| Formula | Symmetry | Functional | Bulk elastic modulus [GPa] |
|---|---|---|---|
| BaLaPd2 | Pmmn, no. 59 | DFT (r2SCAN) | 35 |
| WBe3 | P-3m1, no. 164 | DFT (r2SCAN) | 192 |
| Mg3SiTe | P6_3mc, no. 186 | r2SCAN+rVV10 | 31 |
| YZrGe2 | Amm2 | r2SCAN+rVV10 | 107 |